monoclinic zirconia (P21/c, monoclinic), Mg_Zr–C_O pair, charge -2, at a 3-fold site of O, C1 symmetry by RPBE at r2SCAN's lattice => C–O bond length at the defect 1.537 Å
bare GaN(10-10) surface, C atom (bonded to O and Co) of intact adsorbed CoCp(CO)2, coverage 1.01 per nm² by r2SCAN+rVV10 => bond length d(C-O) 1.17 Å, bond length d(C-Co) 1.69 Å, z coordinate relative to the highest non-hydrogen atom of the slab without adsorbate 2.2 Å
adsorbate-free Al(111), C atom (in C12H10Co2O6; bonded to O and Co; one of 4 alike) of reacted dicobalt hexacarbonyl tert-butylacetylene (rearranged), coverage 0.91 per nm² by r2SCAN+rVV10 (remark: other products may be lower) => bond length d(C-O) 1.15 Å, bond length d(C-Co) 1.77 Å, z coordinate relative to the highest non-hydrogen atom of the slab without adsorbate 3.8 Å
bare In0.5Ga0.5As(110) surface, C atom (bonded to O and 2 C, and to As of the surface) of intact adsorbed hexafluoroacetylacetone (enol), coverage 0.69 per nm² by r2SCAN+rVV10 (remark: the alloy is an ordered stand-in) => bond length d(C-O) 1.39 Å, smallest bonded C–C distance 1.48 Å, largest bonded C–C distance 1.54 Å, adsorbate–substrate bond distance d(C–As) 2.12 Å, z coordinate relative to the highest non-hydrogen atom of the slab without adsorbate 1.3 Å